- amorphous Al2O3 with 7.2 OH per nm², reaction [C2H3O2]* + Ru(EtCp)2 → EtCp* + [C2H3O2]Ru(EtCp)* (Ru(EtCp)2 = bis(ethylcyclopentadienyl)ruthenium) at a full inhibitor layer of acetic acid (bound by AcOH + OH* → C2H3O2* + H2O; 5.4 per nm²), 1.11 nm² cell: ωB97M-V//r2SCAN+rVV10 (remark: not checked against measurements; from a constrained structure, not a true saddle; one patch of a glass that a learned potential made; the reference layer relaxed to a lower form; the slab has a lower form) transition-state level, with the zero of energy at the separated reactants 4.36 eV
- isolated Co⁰–Pd⁰ atom pair, lowest electronic state found, classical scattering, repulsive part of the potential, vs. center-of-mass energy: scalar-relativistic LDA (remark: not checked against measurements) diffusion cross section at 100 eV 3.84 Å², diffusion cross section at 300 eV 2.45 Å², diffusion cross section at 1000 eV 1.38 Å², diffusion cross section at 3000 eV 0.755 Å²
- methylated a-SiO$_2$ slab modeling SiOCH, bearing 2.8 Si-CH$_3$ groups and 1.4 OH groups per nm², reaction O-H* + MoO2Cl2 → O-MoO2Cl* + HCl at a full inhibitor layer of acetic acid (bound by AcOH + OH* → C2H3O2* + H2O; 0.7 per nm²), 1.45 nm² supercell: r2SCAN+rVV10 (remark: one patch of a glass that a learned potential made; the slab may have a lower form) QTAIM charge of the reacting O atom at the transition state -1.43 e, QTAIM charge of the reacting H atom at the transition state 0.50 e, QTAIM charge of the reacting Mo atom at the transition state 2.55 e, QTAIM charge of the reacting Cl atom at the transition state -0.52 e
- isolated Cl⁰–Se⁰ atom pair, zero of energy at infinitely separated atoms, lowest electronic state obtained: scalar-relativistic MP2 (remark: not checked against measurements) interaction energy ΔE$_{int}$ at 1.5 Å 7.821 eV, interaction energy ΔE$_{int}$ at 1.6 Å 3.326 eV, interaction energy ΔE$_{int}$ at 1.8 Å -1.138 eV, interaction energy ΔE$_{int}$ at 2 Å -2.523 eV
- rutile cell of 8 TiO$_2$ formula units in which cerium replaces 2 of the titanium atoms, one special quasirandom structure, stress-free, space group P1: PBEsol (remark: not checked against measurements; the rutile cell is partly reconstructed) min. optical phonon freq. at Γ (24 atoms/cell, no NAC) 49 cm^-1, highest zone-centre optical phonon frequency in the 24-atom cell without LO-TO splitting 771 cm^-1
- Hf$_{0.5}$Zr$_{0.5}$O$_2$ in the polar orthorhombic Pca2_1 structure doped with Si at 3.12% of cation sites and containing uncompensated O vacancies at 3.12% of O sites, fully relaxed Zr$_{16}$Hf$_{15}$SiO$_{62}$ supercell, one special quasi-random structure: HSE06 (remark: not checked against measurements) theoretical band gap (counting any defect levels) 2.1 eV
- amorphous ternary oxide containing indium and zinc in a mole ratio of 1 to 3, O atom (bonded to 2 In and 2 Zn; 3.57 Å from the defect) at an O vacancy (charge +2; the missing O was bonded to 1 In and 4 Zn; nearest metals Zn at 2.0 Å, Zn at 2.0 Å, In at 2.3 Å, Zn at 2.8 Å and Zn at 2.9 Å): r²SCAN (remark: such values missed their lab check; a learned potential made the glass) C_Q(¹⁷O) -1.47 MHz, asymmetry parameter η of the electric field gradient tensor 0.15
- reaction Cu(P(CH3)3)(acac)(g) + 9/2 [AlH(CH3)2]2(g) → CuAl2(s) + AlH2(acac)(g) + 6 Al(CH3)3(g) + P(CH3)3(g) + 7/2 H2(g), acac: acetylacetonate: ωB97M-V with measured sublimation enthalpies and rev-vdW-DF2's formation energy of the solid (remark: this method missed its lab check) reaction enthalpy ΔH at T = 298 K 0.77 eV
- the gas-phase reaction Al(CH3)3 + SiF(OH)(OSiH3)2 → Al(OSiF(OSiH3)2)(CH3)2 + CH4, second reactant: a molecular model of a silanol beside a fluoride; surface modeled: silica: r2SCAN-D4//ωB97X-D3(BJ) (remark: not checked against measurements) singlet TS enthalpy relative to isolated reactants (T = 298 K) -43.3 kJ mol⁻¹
- Ru(0001)-(2×2) with 0.25 ML of O in hcp sites, S atom (bonded to 2 H, and to Ru of the surface) of intact adsorbed H2S, adsorbate coverage of 0.99 per nm²: r2SCAN on r2SCAN+rVV10 geometries Bader atomic charge q(S) in the electronic ground state 0.06 e, q$_{Bader}$(S) with the core hole (hole charge included) -0.14 e, ΔN$_{Bader}$ of the adsorbate (core-hole state minus ground state, overestimates charge transfer) 0.63
- amorphous ternary oxide containing indium and zinc in a mole ratio of 1 to 1, Zn atom (neighbours O at 1.87, 1.91 and 2.00 Å; H at 1.63 Å; nearest metal Zn at 2.85 Å; 1.63 Å from the defect) at interstitial H (charge 0; as H on metal; nearest metals Zn at 1.6 Å, Zn at 1.9 Å, In at 2.4 Å, Zn at 3.1 Å and Zn at 3.2 Å): LAK on r2SCAN geometries (remark: a learned potential made the glass; the structure isn't a minimum in HSE06; the isotropic part lacks core polarization; this form is never the stable one in HSE06) Fermi contact term a$_{iso}$ for ⁶⁷Zn -35.5 MHz, principal ⁶⁷Zn hyperfine coupling constant of smallest magnitude -15.9 MHz, principal value of A(⁶⁷Zn) with the second-largest magnitude -35.6 MHz, ⁶⁷Zn hyperfine tensor eigenvalue of greatest magnitude -55.0 MHz
- CH$_3$N(CH$_2$)CH$_2$CH$_2$N(CH$_3$)CH$_3$* → CH$_3$N(CH$_3$)CH$_2$CH$_2$NCH$_3$* + CH$_2$* on Ni/Si-terminated NiSi(111): rev-vdW-DF2 (remark: not checked against measurements) reaction energy for separately adsorbed reactants and products -0.89 eV